Calculated properties

| compound | theory | remark | result |
|---|---|---|---|
| P-3m1 SnS2(0001) on I4/mmm Na4OI2(001) | r²SCAN+rVV10 with HSE06 band edges | - | valence offset (film less substrate) -1.15 eV; conduction offset (film less substrate) -2.60 eV |
| fcc silver(110) grown on cubic sodium sulfide (110), fit 3 | r²SCAN+rVV10 | this method failed a lab check: work of separation | work of separation 0.738 J/m² |
| orthorhombic barium titanate (100) on a tetragonal tin(IV) fluoride (001) substrate | r²SCAN+rVV10 with HSE06 band edges | - | valence offset (film less substrate) 4.27 eV; conduction offset (film less substrate) 2.24 eV |
| monoclinic Bi₂Se₃O₁₀(110) on a tetragonal bismuth oxyfluoride (001) substrate | r²SCAN+rVV10 with HSE06 band edges | - | valence offset (film less substrate) -0.276 eV; conduction offset (film less substrate) 0.213 eV |